{"formula": "C24H42Br2N2S2Si2", "sg": "P-1", "xc": "r²SCAN+rVV10", "energy separation ΔE to the next valence band [eV]": 0.83}
{"formula": "YInO3", "sg": "P63cm", "xc": "DFT (r2SCAN)", "energy separation ΔE to the next valence band [eV]": 0.00}
{"formula": "C12H14N2S6", "sg": "P-1", "xc": "r²SCAN+rVV10", "energy separation ΔE to the next valence band [eV]": 0.17}
{"formula": "MgGaBi", "sg": "F-43m", "xc": "r²SCAN+rVV10", "energy separation ΔE to the next valence band [eV]": 0.57}